Computed values

With r2SCAN+rVV10, we obtain for LiZn3AlO8H8Br4Cl2 in P1 a mass per unit volume of 3.42 g/cm3, an E_compound − E_competing phases of 22 meV per atom and a cohesive energy of 3.57 eV atom⁻¹.

Calculations on Ge₄SeTe₃ in No. 160 with r2SCAN+rVV10 yield a mass per unit volume of 5.73 g/cm3, an E_compound − E_competing phases of 15 meV per atom and a cohesive energy of 3.40 eV atom⁻¹.

Calculations on NbC7 in P-43m with r²SCAN yield a mass per unit volume of 4.65 g/cm3, an E_compound − E_competing phases of 1548 meV per atom, a cohesive energy of 6.08 eV atom⁻¹ and an electronic DOS g(E_F) of 0.27 per eV per atom.

With r2SCAN+D4, we obtain for PtTe₅ in No. 164 a mass per unit volume of 7.96 g/cm3, an E_compound − E_competing phases of 57 meV per atom and an electronic DOS g(E_F) of 0.23 per eV per atom.

With r²SCAN, we obtain for C₂FeLa in No. 38 a mass per unit volume of 6.37 g/cm3, an E_compound − E_competing phases of 29 meV per atom, a cohesive energy of 6.17 eV atom⁻¹ and an electronic DOS g(E_F) of 0.02 per eV per atom.

Calculations on Ba₄KNb₄O₂₄Rb₃Ti₄ in No. 156 with r²SCAN yield a mass per unit volume of 5.47 g/cm3, an E_compound − E_competing phases of 18 meV per atom and a cohesive energy of 6.16 eV atom⁻¹.

Calculations on O₄Sc₇Zr in No. 160 with GGA-PBEsol yield a mass per unit volume of 4.28 g/cm3, an E_compound − E_competing phases of 73 meV per atom and an electronic DOS g(E_F) of 0.31 per eV per atom.

Calculations on Ba₃O₈Ti₃ in No. 2 with r2SCAN+U yield a mass per unit volume of 5.72 g/cm3 and an E_compound − E_competing phases of 23 meV per atom.